DFT results

Task: estimate the r2SCAN meta-GGA result for Ga3GdO6 [#146] (-1.2% [0001] uniaxial strain).
Answer: total magnetic moment per atom 0.70 μB per atom

Task: estimate the r2SCAN meta-GGA result for Y2NiSiO6 [#148].
Answer: total magnetic moment per atom 0.20 μB per atom

Q: What does r2SCAN+D3(BJ) give for CdZn2Ti3 [#65]?
A: The total magnetic moment per atom is 0.48 μB per atom.

Task: estimate the rev-vdW-DF2 result for CdZnPt8Co2 [#139] (5 GPa).
Answer: total magnetic moment per atom 0.44 μB per atom

Q: What does rVV10 give for MoZrHf2Se8 [#12] (remark: not the ground state; doubtful: two programs disagree under rVV10)?
A: The total magnetic moment per atom is 0.17 μB per atom.

Task: estimate the r2SCAN+rVV10 result for MnCo2AuN [P4/mmm].
Answer: total magnetic moment per atom 1.37 μB per atom

Task: estimate the rVV10 result for Ca2HfVSb4 [P2/m] (on the lattice of Ca2HfZrSb4).
Answer: total magnetic moment per atom 0.20 μB per atom

Task: estimate the GGA-PBEsol result for FeAgO4 [I-4].
Answer: total magnetic moment per atom 0.17 μB per atom

Q: What does GGA-PBEsol give for SnMnLi2Se4 [#82]?
A: The total magnetic moment per atom is 0.00 μB per atom.

Task: estimate the HSE06 hybrid DFT result for MnAl2 [P6/mmm] (remark: not the ground state).
Answer: total magnetic moment per atom 1.27 μB per atom

Task: estimate the HSE06 hybrid DFT result for GaNiPt2 [#123] (+6.75% [001]/[100] shear strain) (remark: doubtful: the cells may be in different spin or electronic states, so their differences needn't come from the stated change).
Answer: total magnetic moment per atom 0.26 μB per atom

Q: What does HSE06 hybrid DFT give for GaCo2Nb [#139]?
A: The total magnetic moment per atom is 0.55 μB per atom.
Measurements on GaCo2Nb (Fm-3m) find a saturation moment per atom of 0.347 μB (at 4.2 or 5 K).